Within rev-vdW-DF2//r²SCAN+rVV10, the reaction O-H* + HfCl4 → O-HfCl3* + HCl at a full inhibitor layer of 1-hexyne (bound by BuCCH + OH* → C6H9* + H2O; 5.0 per nm²), less one molecule per cell, on a-HfO2 with an OH site density of 6.7 sites/nm² (slab cell with a surface area of 1.19 nm²) (remark: not checked against measurements; from a constrained structure, not a true saddle; one patch of a glass that a learned potential made; the true top may be higher) is found to have an apparent barrier (transition state vs. separated reactants) of -0.01 eV, an Ea from the adsorbed state of 0.50 eV and a ΔETS = ETS(with inhibitor) − ETS(without inhibitor), best site on each surface of 1.30 eV.
Within r²SCAN+rVV10, TaCl5 adsorbed on a full inhibitor layer of butanethiol (bound by BuSH → C4H9S* + ½ H2; 6.1 per nm²) on bare W(110) (1.48 nm² cell) is found to have a d_min(Ta_molecule–H_inhibitor) of 2.76 Å, a height of the precursor Ta atom above the topmost heavy atom of the undisturbed layer of 3.4 Å and a net Bader charge of the adsorbed molecule of -0.37 e.
Within optB88-vdW//r²SCAN+rVV10, the reaction [C6H5N]H* + Al(iBu)3 → [C6H5N]Al(iBu)2* + isobutane (Al(iBu)3 = triisobutylaluminium) at a full inhibitor layer of aniline (bound by aniline → C6H6N* + ½ H2; 5.4 per nm²) on bare Cu(111) surface (slab cell with a surface area of 1.48 nm²) (remark: not checked against measurements; a lower path may exist; from a constrained structure, not a true saddle) is found to have an apparent barrier (transition state vs. separated reactants) of 6.07 eV and an Ea from the adsorbed state of 7.01 eV.
Within r²SCAN+rVV10, the reaction O-H* + AsH3 → O-AsH2* + H2 (with that O pulled off the surface in the product's settled form, so that the unit has no bond to the surface) on a-Al2O3 with an OH site density of 7.2 sites/nm² (slab cell with a surface area of 1.11 nm²) (remark: a product has no bond to the surface, and might desorb; includes a surface proton's move; one patch of a glass that a learned potential made; the slab has a lower form) is found to have a bond distance of the new As-O bond in the final state of 1.88 Å.
Within optB88-vdW//r²SCAN+rVV10, H2 adsorbed on amorphous SiO2 carrying chemisorbed O-Ru(EtCp)* (from Ru(EtCp)(NC4H4) + O-H*, pyrrole eliminated), 4.1 OH per nm² (slab cell with a surface area of 1.45 nm²) (remark: not checked against measurements; one patch of a glass that a learned potential made; the precursor's own reaction is doubtful; the slab has a lower form) is found to have a molecular ΔE_ads (negative for binding) of -0.35 eV.
Within transition-state theory on rev-vdW-DF2//r²SCAN+rVV10, MoCl5 adsorbed on a full inhibitor layer of 1,2-ethanedithiol (bound by ethanedithiol → C2H5S2* + ½ H2; 3.4 per nm²) on clean TiN(100) (1.78 nm² surface unit cell, gas-phase pressure of 10 Pa) (remark: not checked against measurements; it binds more strongly between the inhibitors; its electronic state is in doubt; the adsorbed precursor is ionized, so this holds only at about one per cell; the reference layer relaxed to a lower form; with estimated vibrations) is found to have a log10 of the equilibrium site occupancy (fraction of sites) by the intact molecule at 400 °C, neglecting reactions of -2.7.
Bis(ethylcyclopentadienyl)ruthenium adsorbed on a full inhibitor layer of acetic acid (bound by AcOH + OH* → C2H3O2* + H2O; 4.1 per nm²), less one molecule per cell, on amorphous MoO3 with 4.1 × 10¹⁴ OH/cm² (model of Mo native oxide) (slab cell with a surface area of 1.46 nm²) was studied in transition-state theory on rev-vdW-DF2//r²SCAN+rVV10 (remark: not checked against measurements; a structure isn't fully relaxed; one patch of a glass that a learned potential made; the reference layer relaxed to a lower form; with estimated vibrations), where its Arrhenius desorption activation energy of the intact molecule at 250 °C equals 0.55 eV, its log10 of the first-order rate constant for molecular desorption in s⁻¹ at 150 °C equals 11.7 and its log10 of the first-order rate constant for molecular desorption in s⁻¹ at 250 °C equals 13.0.
Within transition-state theory on optB88-vdW//r²SCAN+rVV10, the reaction MoCl5 → MoCl4* + Cl* at a full inhibitor layer of (dimethylamino)trimethylsilane (bound by SiMe3(NMe2) → SiC5H14N* + ½ H2; 2.2 per nm²), less one molecule per cell, on bare Ru(10-10) (0.92 nm² cell, gas at 10 Pa) (remark: not checked against measurements; its electronic state is in doubt; r2SCAN+rVV10's magnetism here may be an artefact; with estimated vibrations) is found to have an Arrhenius activation energy referenced to the adsorbed state at 400 °C of 0.52 eV, a log10(k/s⁻¹) from the adsorbed state at 400 °C of 9.3, a log10(k_−1/s⁻¹) for the reverse step at 400 °C of 8.3 and a log10 of the gross forward rate per site in s⁻¹ at 400 °C, not corrected for the reverse reaction of 4.1.